DFT (r2SCAN) predicts that Ba3SrCu in P2_1/m, No. 11 has a PDOS(EF) of barium 5d orbitals per eV per atom of Ba of 0.76, a PDOS(EF) of strontium 4d orbitals per eV per atom of Sr of 0.56 and a PDOS(EF) of copper 3d orbitals per eV per atom of Cu of 0.044.

DFT (r2SCAN) predicts that BiRhGeO6 in P-31c has a volume per atom of 12 Å^3/atom.

DFT (r2SCAN) gives Ca2MnRh2 in C2/c, No. 15 a Vzz(Ca) of 2.85 ×10²¹ V/m², a Ca quadrupolar asymmetry parameter ηQ of 0.72, a magnitude of the Ca quadrupole coupling constant of 2.81 MHz, a Ca NQR frequency ν_NQR (highest line) of 0.569 MHz, a Vzz(Mn) of -4.86 ×10²¹ V/m² and a Mn quadrupolar asymmetry parameter ηQ of 0.54.

DFT (r2SCAN) predicts that HoAsO4 in I4_1/amd, No. 141 has a splitting of the top two valence bands of 0.02 eV.

DFT (r2SCAN) gives Ti2MoSi in P4/mmm an average QTAIM atomic volume of Ti of 10.2 Å^3, an average QTAIM atomic volume of Mo of 19.6 Å^3 and an average QTAIM atomic volume of Si of 19.8 Å^3.

DFT (r2SCAN) predicts that YIrO4 in P2_1/c, No. 14 has an Y 4d PDOS per atom integrated over occupied states of 1.1, a DOS-weighted average of E − E_VBM over occupied Y 4d states of -3.90 eV, an Ir 5d PDOS per atom integrated over occupied states of 6.4, a DOS-weighted average of E − E_VBM over occupied Ir 5d states of -4.25 eV, an O 2p PDOS per atom integrated over occupied states of 4.9 and a DOS-weighted average of E − E_VBM over occupied O 2p states of -3.75 eV.

r2SCAN+rVV10 shifted to the HSE06 gap gives AuP10 in P-1, No. 2 a static index of refraction (electronic only) of 3.21, a high-frequency relative permittivity of 10.3, a real part of the complex refractive index at 589 nm of 3.82, a Δn (long-wavelength limit) of 0.433, a birefringence at a wavelength of 589 nm of 0.941 and an energy at which direct absorption first reaches 1 per micrometre of 1.69 eV.

DFT (r2SCAN) gives Zr2Pd in I4/mcm, No. 140 an unscreened plasma energy of the conduction electrons of 2.80 eV, a minimum unscreened ħω_p over polarizations of 2.65 eV, a lowest-energy plasmon of 12.33 eV, a −ε1/ε2 at 633 nm of 0.36, a fraction of incident sunlight absorbed by an opaque specimen of 35 % and a daylight transmission at 10 nm thickness of 24 %.

r2SCAN+rVV10 gives Cs6Cl5F in C2/m, No. 12 a Vzz(F) of 0.158 ×10²¹ V/m² and a F quadrupolar asymmetry parameter ηQ of 0.07.

DFT (r2SCAN) predicts that Ta4Ni4Ir5 in I4/m, No. 87 has a formation energy of -0.5 eV per atom.

DFT (r2SCAN) gives Nb14MoZn in P4/mmm, No. 123 a Nb 4d PDOS per atom integrated over occupied states of 4.3, a niobium 4d band centre (filled states only, Fermi level at zero) of -1.79 eV, a Mo 4d PDOS per atom integrated over occupied states of 5.2, a molybdenum 4d band centre (filled states only, Fermi level at zero) of -2.04 eV, a Zn 3d PDOS per atom integrated over occupied states of 9.9 and a zinc 3d band centre (filled states only, Fermi level at zero) of -7.19 eV.

DFT (r2SCAN) gives SrTi2Ir2 in I4/mmm, No. 139 an absorption cross section per particle volume (C_abs/V) for a small sphere immersed in water, 400 to 700 nm of 13 μm²/μm³ and an absorption cross section per particle volume (C_abs/V) for a small sphere immersed in water, 700 to 1350 nm of 6.4 μm²/μm³.